{"compound": "AgBiNi2O5", "space_group": "Pmc21", "method": "r2SCAN", "volume [Å³/atom]": 12.0}